Calculations on a manganese–arsenic defect pair (Mn_Ga–As_N) in wurtzite GaN (P6₃mc) (charge +2, spin 1, about C3v symmetry, nucleus: Ga with 4 N at 1.91 to 2.01 Å, 2.91 Å from the atom with the most spin, mean of 3 alike) with DFT-HSE06 yield a quadrupole coupling eQVzz/h of ⁶⁹Ga of 27.8 MHz, a field-gradient asymmetry η of 0.42, a net spin on the atom (in its Voronoi cell) of 0.007 electrons, a net s spin on the atom (in its PAW sphere) of 0.003 electrons and a net p spin on the atom (in its PAW sphere) of 0.006 electrons.